Computed values

Q: What does DFT-LDA give for the (100) CaPdMnGe2 surface (I-4m2) (8.3 Å slab)?
A: The work function φ is 4.17 eV.

Q: What does hybrid DFT (HSE06) give for the (110) surface of Nb4Mo (I4/m) (10.3 Å film)?
A: The work function φ is 3.68 eV.